Calculated properties

SiH$_3$Cl adsorbed on Si-terminated CoSi$_2$(111) precovered with 1.3 iPr-amd per nm², 1.49 nm² cell, iPr-amd: N,N'-diisopropylacetamidinate; rev-vdW-DF2; longest Si-H bond length within the adsorbate 1.49 Å; Si-Cl bond length within the adsorbate 2.10 Å
Si$_3$H$_8$ on the CH$_3$-modified TaSi$_2$(10$\bar{1}$2) slab (silicon termination, initial CH$_3$ surface density 7.9 per nm²), 1.53 nm² cell; rev-vdW-DF2 (remark: the surface itself rearranges; the layer rearranges into a lower form than its reference; an adsorbed state may be short-lived; it may split as it lands; the layer has a lower arrangement that the search missed); longest Si-H bond length within the adsorbate 1.50 Å; Si-Si bond length within the adsorbate 2.35 Å